DFT results

When CdGa4As4S [R3m] is calculated with r2SCAN, the shear modulus is 40 GPa and the modulus of elasticity in tension is 100 GPa.

We ran r2SCAN on Ni3Sn-type LaAl3 [P63/mmc] and found that its shear modulus is 42 GPa and its modulus of elasticity in tension is 103 GPa.

We ran r2SCAN+rVV10 on Ba8Bi4O3 [I4/mmm] and found that its shear modulus is 15 GPa and its modulus of elasticity in tension is 40 GPa.

When rhombohedral Lu6MoO12 is calculated with r2SCAN, the shear modulus is 72 GPa and the modulus of elasticity in tension is 189 GPa.

When InGeTe3 [R-3] is calculated with r2SCAN, the shear modulus is 11 GPa and the modulus of elasticity in tension is 29 GPa.

We ran r2SCAN on YZrSn [P4/nmm] and found that its shear modulus is 38 GPa and its modulus of elasticity in tension is 99 GPa.

We ran r2SCAN+rVV10 on Li3Mg4Ga [R-3m] and found that its shear modulus is 25 GPa and its modulus of elasticity in tension is 60 GPa.

We ran r2SCAN+rVV10 on Bi2Ga2Se5 [P-3m1] and found that its shear modulus is 19 GPa and its modulus of elasticity in tension is 50 GPa.

We ran r2SCAN+rVV10 on CuZn2AlSe4 [I-42m] and found that its shear modulus is 30 GPa and its modulus of elasticity in tension is 80 GPa.

When BaInAlTe4 [P4/nbm] is calculated with r2SCAN, the shear modulus is 13 GPa and the modulus of elasticity in tension is 32 GPa.

When ordered Mg0.5Zn0.5S [Pmn21] is calculated with r2SCAN, the shear modulus is 27 GPa and the modulus of elasticity in tension is 71 GPa.

We ran PBEsol on Cr3AlC2 MAX phase [P63/mmc] and found that its shear modulus is 126 GPa and its modulus of elasticity in tension is 316 GPa.